Calculated properties

[DD-PBE0 on HSE06 geometries] anatase (titanium dioxide), Cu_Ti defect, charge -2, spin 1/2, about C2v symmetry, nucleus: Ti with 6 O at 1.86 to 2.01 Å, 3.71 Å from the atom with the most spin, mean of 2 alike (remark: not checked against measurements): quadrupole coupling eQVzz/h of ⁴⁷Ti = -13.7 MHz
[PBEsol on HSE06 geometries] β-silicon nitride, Ti_Si defect, charge -2, spin 1, about Cs symmetry, nucleus: Ti with 5 N at 1.96 to 2.67 Å, part of the defect and with the most spin (remark: not checked against measurements; the sign means little, as η is near 1): quadrupole coupling eQVzz/h of ⁴⁷Ti = -27.3 MHz